amorphous Ga-Zn oxide (Ga:Zn = 1:1), Ga atom (neighbours O at 1.75, 1.76 and 1.79 Å; nearest metal Ga at 2.95 Å; 2.86 Å from the defect) at an O vacancy (charge +2; the missing O was bonded to 2 Ga and 1 Zn; nearest metals Zn at 2.0 Å, Ga at 2.2 Å, Ga at 2.9 Å, Zn at 3.3 Å and Ga at 3.5 Å); DFT (r2SCAN) (remark: such values missed their lab check; a learned potential made the glass); quadrupole coupling C_Q of ⁷¹Ga 61.0 MHz; field-gradient asymmetry η 0.33
non-crystalline In-Ga oxide of metal composition In:Ga = 1:2, Ga atom (with a share of the trapped electrons; neighbours O at 1.88, 1.92 and 1.93 Å; nearest metal Ga at 2.53 Å; 2.83 Å from the defect) at interstitial H (charge -1; as a hydroxyl; nearest metals Ga at 2.5 Å, Ga at 2.6 Å, In at 2.6 Å, Ga at 2.8 Å and In at 2.8 Å); DFT (r2SCAN) (remark: such values missed their lab check; a learned potential made the glass; metals trap two of the electrons, and in HSE06 such forms are almost never as stable as charge +1; includes a lasting rearrangement of the glass); quadrupole coupling C_Q of ⁷¹Ga -14.8 MHz; field-gradient asymmetry η 0.73
a-In–Ga–Zn–O with cation ratio In:Ga:Zn = 1:4:1, Ga atom (bonded to 5 O; 3.64 Å from the defect) (the lower in coupling of 2 such) at interstitial H (charge +1; as a hydroxyl; nearest metals Ga at 2.4 Å, Ga at 2.4 Å, Ga at 2.8 Å, Zn at 2.9 Å and Ga at 3.0 Å); HSE06 on r2SCAN geometries (remark: such values missed their lab check; a learned potential made the glass); quadrupole coupling C_Q of ⁷¹Ga -19.1 MHz
non-crystalline In-Ga oxide of metal composition In:Ga = 1:1, Ga atom (bonded to 5 O; 3.33 Å from the defect) at interstitial H (charge -1; as H on metal; nearest metals In at 1.8 Å, In at 2.2 Å, In at 2.5 Å, Ga at 3.0 Å and Ga at 3.2 Å); HSE06 on r2SCAN geometries (remark: such values missed their lab check; a learned potential made the glass; usually not the lowest form at this charge); quadrupole coupling C_Q of ⁷¹Ga 10.5 MHz
amorphous In-Ga oxide (In:Ga = 3:1), Ga atom (bonded to 4 O; 3.96 Å from the defect) at interstitial H (charge +1; as a hydroxyl; nearest metals Ga at 2.2 Å, In at 2.6 Å, In at 2.6 Å, In at 2.7 Å and In at 2.7 Å); HSE06 on r2SCAN geometries (remark: such values missed their lab check; a learned potential made the glass); quadrupole coupling C_Q of ⁷¹Ga -14.9 MHz
amorphous In-Ga-Zn oxide (In:Ga:Zn = 1:2:1), Ga atom (bonded to 4 O; to 5 O without the defect; 2.32 Å from the defect) at an O vacancy (charge +2; the missing O was bonded to 1 In and 3 Ga; nearest metals In at 2.0 Å, Ga at 2.3 Å, Ga at 2.3 Å, Ga at 2.6 Å and Ga at 3.4 Å); HSE06 on r2SCAN geometries (remark: such values missed their lab check; a learned potential made the glass; includes a lasting rearrangement of the glass); quadrupole coupling C_Q of ⁷¹Ga -14.1 MHz
non-crystalline In-Ga oxide of metal composition In:Ga = 2:1, Ga atom (neighbours O at 1.84, 1.86, 1.96 and 2.03 Å; H at 1.75 Å; nearest metal In at 2.97 Å; 1.75 Å from the defect) at an O vacancy holding one H (charge +1; as H on metal; the missing O was bonded to 2 In and 2 Ga; nearest metals Ga at 2.0 Å, In at 2.0 Å, In at 2.2 Å, Ga at 2.5 Å and Ga at 3.7 Å); LAK on r2SCAN geometries (remark: such values missed their lab check; a learned potential made the glass); quadrupole coupling C_Q of ⁷¹Ga -10.1 MHz; field-gradient asymmetry η 0.31
non-crystalline In-Ga oxide of metal composition In:Ga = 1:5, Ga atom (bonded to 4 O; to 5 O without the defect; 3.40 Å from the defect) at an O vacancy (charge +2; the missing O was bonded to 1 In and 2 Ga; nearest metals In at 1.9 Å, Ga at 2.0 Å, Ga at 2.6 Å, Ga at 2.7 Å and In at 3.3 Å); LAK on r2SCAN geometries (remark: such values missed their lab check; a learned potential made the glass; includes a lasting rearrangement of the glass); quadrupole coupling C_Q of ⁷¹Ga -19.2 MHz